{"compound": "orthorhombic rhodium monosilicide (RhSi)", "space_group": "Pnma, #62", "system": "Ni diffusion by exchange with a vacancy, on Rh's site, paired with a vacancy of Rh, axes b < a < c", "method": "PBEsol on r2SCAN geometries", "remark": "not checked against measurements", "vacancy–solute binding energy, positive for attraction [eV]": 0.24}
{"compound": "trigonal Ni2Al3", "space_group": "P-3m1, #164", "system": "Sn diffusion by exchange with a vacancy, on Al's site, paired with a vacancy of Al", "method": "r2SCAN", "remark": "not checked against measurements; the host rearranges differently round the pair and the lone vacancy; in the lowest pair an atom of Ni has filled the Al vacancy and left its own site empty", "vacancy–solute binding energy, positive for attraction [eV]": 0.54}
{"compound": "ZrSi2", "space_group": "Cmcm", "system": "Zn migration by the vacancy mechanism, on Si's site, paired with a vacancy of Si, axes c < a < b", "method": "PBEsol on r2SCAN geometries", "remark": "not checked against measurements", "vacancy–solute binding energy, positive for attraction [eV]": -0.12}
{"compound": "MoC", "space_group": "P-6m2", "system": "Os migration by the vacancy mechanism, on C's site, paired with a vacancy of C", "method": "r2SCAN", "remark": "not checked against measurements; the host rearranges differently round the pair and the lone vacancy", "vacancy–solute binding energy, positive for attraction [eV]": 1.32}